Sr3As2O6 (No. 2)
functional: DFT-r2SCAN
cell volume per atom: 16 Å³/atom

ZrSnTe4 (No. 36)
functional: r²SCAN+rVV10
cell volume per atom: 32 Å³/atom